DFT results

We ran PET-OMAD-S (machine-learned potential) on CsCl-type BePd and found that its bulk modulus is 174 GPa. When MoSiAs [P4/nmm, tetragonal] is calculated with r2SCAN+SOC, the volume is 15.4 Å³ per atom.